clean NiSi(010) (Pnma setting, b the shortest axis), surface Ni atom (bonded to 4 Si, and to Se of the adsorbate; 0.1 Å above the adsorbate-free surface's top heavy atom) beside reacted H2Se (split into Se (on Ni and Si) and 2 × H (on Si)), areal coverage of 0.89 per square nanometer by RPBE ΔSCF on r²SCAN+rVV10 geometries (remark: its lab check passed, but had no case like this; the thin slab distorts; the surface is metastable, as it has a lower form; its calibration, in a metal, may not carry over; other products may be lower) → EB(Ni 2p3/2) (EF = 0, calibrated to one experimental line) 852.97 eV
bare NiAl(110), surface Ni atom (bonded to 6 Al and 4 Ni, and to 2 C of the adsorbate; 0.1 Å above the adsorbate-free surface's top heavy atom) beside intact adsorbed C2H4, coverage 1.08 per nm² by RPBE ΔSCF on r²SCAN+rVV10 geometries (remark: its lab check passed, but had no case like this) → EB(Ni 2p3/2) (EF = 0, calibrated to one experimental line) 853.12 eV, Ni 2p3/2 relative binding energy (substrate line set to zero) 0.25 eV